| Compound | Case | Functional | Remark | Result |
|---|---|---|---|---|
| amorphous In-Ga-Zn oxide (In:Ga:Zn = 2:3:1) | O atom (bonded to 3 In and 1 Ga; 3.12 Å from the defect) at an O vacancy holding one H (charge -1; as H on metal; the missing O was bonded to 1 In, 1 Ga and 1 Zn; nearest metals In at 1.8 Å, Zn at 2.1 Å, Ga at 2.3 Å, In at 3.2 Å and In at 3.3 Å) | r2SCAN | not checked against measurements; a learned potential made the glass; it may ionize in a larger cell; metals trap two of the electrons, and in HSE06 such forms are almost never as stable as charge +1; includes a lasting rearrangement of the glass; without the cell's charged background, about 0.2 eV higher per unit of positive charge; with the core hole its sign may differ | initial-state O 1s binding-energy shift (relative to its element's mean in the defect-free film) 0.83 eV; initial-state O 1s binding-energy shift (relative to the same atom without the defect) -0.15 eV |
| amorphous InZnO_x (In/Zn = 1/2) | O atom (bonded to 2 In and 2 Zn; 2.73 Å from the defect) at an O vacancy with one H 2.5 Å away (charge -1; as H on metal; the missing O was bonded to 1 In and 3 Zn; the metals nearest to the vacant site are In at 1.6 Å, Zn at 1.8 Å, Zn at 1.8 Å, Zn at 2.1 Å and In at 3.4 Å) | r2SCAN | not checked against measurements; a learned potential made the glass; it may ionize in a larger cell; metals trap two of the electrons, and in HSE06 such forms are almost never as stable as charge +1; without the cell's charged background, about 0.2 eV higher per unit of positive charge; with the core hole its sign may differ | initial-state O 1s binding-energy shift (relative to its element's mean in the defect-free film) -0.07 eV; initial-state O 1s binding-energy shift (relative to the same atom without the defect) -0.12 eV |
| amorphous In-Zn oxide (In:Zn = 5:1) | O atom (bonded to 3 In and 1 Zn; 3.56 Å from the defect) at two interstitial H from a split H2 (charge 0; as one H on metal and a hydroxyl; the metals nearest to either H are In at 1.8 Å, Zn at 2.3 Å, Zn at 2.4 Å, In at 2.8 Å and In at 2.8 Å) | r2SCAN | not checked against measurements; a learned potential made the glass; with the core hole its sign may differ | initial-state O 1s binding-energy shift (relative to its element's mean in the defect-free film) 0.10 eV; initial-state O 1s binding-energy shift (relative to the same atom without the defect) 0.36 eV |
| amorphous GaZnO_x (Ga/Zn = 5/1) | O atom (bonded to 2 Ga and 1 Zn; 3.01 Å from the defect) at an O vacancy (charge 0; the missing O was bonded to 3 Ga; nearest metals Ga at 1.5 Å, Ga at 1.6 Å, Ga at 2.1 Å, Ga at 3.6 Å and Ga at 3.7 Å) | r2SCAN | not checked against measurements; a learned potential made the glass; with the core hole its sign may differ | initial-state O 1s binding-energy shift (relative to its element's mean in the defect-free film) -0.10 eV; initial-state O 1s binding-energy shift (relative to the same atom without the defect) -0.19 eV |
| amorphous GaZnO_x (Ga/Zn = 1/5) | O atom (neighbours Ga at 1.85 Å (which has 4 O), Zn at 1.97 Å (4 O), Zn at 2.01 Å (4 O), Zn at 2.03 Å (3 O); 3.35 Å from the defect) at an O vacancy (charge 0; the missing O was bonded to 4 Zn; nearest metals Zn at 1.5 Å, Zn at 1.7 Å, Zn at 2.4 Å, Zn at 2.9 Å and Zn at 3.0 Å) | r2SCAN | not checked against measurements; a learned potential made the glass; includes a lasting rearrangement of the glass; with the core hole its sign may differ | initial-state O 1s binding-energy shift (relative to its element's mean in the defect-free film) 0.22 eV; initial-state O 1s binding-energy shift (relative to the same atom without the defect) -0.29 eV |
| amorphous InZnO_x (In/Zn = 2/1) | O atom (bonded to 2 In and 1 Zn; 3.48 Å from the defect) at an O vacancy (charge 0; the missing O was bonded to 3 In and 1 Zn; nearest metals In at 1.6 Å, In at 2.1 Å, In at 2.4 Å, Zn at 2.7 Å and In at 3.7 Å) | r2SCAN | not checked against measurements; a learned potential made the glass; it may ionize in a larger cell; with the core hole its sign may differ | initial-state O 1s binding-energy shift (relative to its element's mean in the defect-free film) -0.37 eV; initial-state O 1s binding-energy shift (relative to the same atom without the defect) -0.08 eV |
| amorphous multicomponent oxide with In, Ga and Zn cations in a mole ratio of 3:2:1 | O atom (neighbours Ga at 1.86 Å (which has 4 O), In at 2.14 Å (5 O), In at 2.17 Å (5 O); 2.06 Å from the defect) at an O vacancy (charge +2; the missing O was bonded to 3 In; nearest metals In at 2.0 Å, In at 2.3 Å, In at 2.4 Å, Ga at 3.1 Å and Ga at 3.4 Å) | r2SCAN | not checked against measurements; a learned potential made the glass; without the cell's charged background, about 0.2 eV higher per unit of positive charge; with the core hole its sign may differ | initial-state O 1s binding-energy shift (relative to its element's mean in the defect-free film) 0.87 eV; initial-state O 1s binding-energy shift (relative to the same atom without the defect) 0.85 eV |
| amorphous GaZnO_x (Ga/Zn = 1/2) | O atom (bonded to 3 Zn; 2.99 Å from the defect) at interstitial H (charge +1; as a hydroxyl; nearest metals Zn at 2.3 Å, Zn at 2.4 Å, Ga at 2.6 Å, Zn at 2.7 Å and Zn at 3.1 Å) | r2SCAN | not checked against measurements; a learned potential made the glass; includes a lasting rearrangement of the glass; without the cell's charged background, about 0.2 eV higher per unit of positive charge; with the core hole its sign may differ | initial-state O 1s binding-energy shift (relative to its element's mean in the defect-free film) -0.65 eV; initial-state O 1s binding-energy shift (relative to the same atom without the defect) -0.05 eV |
| amorphous Ga-Zn oxide (Ga:Zn = 1:1) | O atom (neighbours Ga at 1.81 Å (which has 4 O), Ga at 1.82 Å (4 O), Zn at 2.10 Å (4 O); 2.58 Å from the defect) at interstitial H (charge -1; as H on metal; nearest metals Zn at 1.7 Å, Zn at 1.7 Å, Ga at 3.1 Å, Ga at 3.2 Å and Ga at 3.4 Å) | r2SCAN | not checked against measurements; a learned potential made the glass; usually not the lowest form at this charge; without the cell's charged background, about 0.2 eV higher per unit of positive charge; with the core hole its sign may differ | initial-state O 1s binding-energy shift (relative to its element's mean in the defect-free film) -0.39 eV; initial-state O 1s binding-energy shift (relative to the same atom without the defect) -0.57 eV |
| amorphous multicomponent oxide with In, Ga and Zn cations in a mole ratio of 2:1:3 | O atom (bonded to 1 In and 2 Ga; 3.04 Å from the defect) at an O vacancy (charge 0; the missing O was bonded to 1 Ga and 3 Zn; nearest metals Ga at 1.6 Å, Zn at 1.7 Å, Zn at 1.9 Å, Zn at 2.4 Å and Zn at 3.4 Å) | r2SCAN | not checked against measurements; a learned potential made the glass; with the core hole its sign may differ | initial-state O 1s binding-energy shift (relative to its element's mean in the defect-free film) -0.02 eV; initial-state O 1s binding-energy shift (relative to the same atom without the defect) -0.12 eV |
| amorphous multicomponent oxide with In, Ga and Zn cations in a mole ratio of 5:1:3 | O atom (bonded to 1 In, 1 Ga and 1 Zn; to 1 In and 2 Zn without the defect; 1.63 Å from the defect) at interstitial H (charge -1; as a hydroxyl; nearest metals Zn at 2.3 Å, In at 2.6 Å, Ga at 2.8 Å, In at 2.9 Å and Zn at 3.0 Å) | r2SCAN | not checked against measurements; a learned potential made the glass; it may ionize in a larger cell; metals trap two of the electrons, and in HSE06 such forms are almost never as stable as charge +1; without the cell's charged background, about 0.2 eV higher per unit of positive charge; with the core hole its sign may differ | initial-state O 1s binding-energy shift (relative to its element's mean in the defect-free film) -0.43 eV; initial-state O 1s binding-energy shift (relative to the same atom without the defect) -0.44 eV |
| amorphous In-Ga-Zn oxide (In:Ga:Zn = 5:1:6) | O atom (neighbours Ga at 1.82 Å (which has 5 O), Zn at 1.94 Å (4 O), In at 2.10 Å (6 O)), defect-free, quenched sample 6 | r2SCAN | not checked against measurements; a learned potential made the glass | initial-state O 1s binding-energy shift (relative to its element's mean in the defect-free film) -0.21 eV |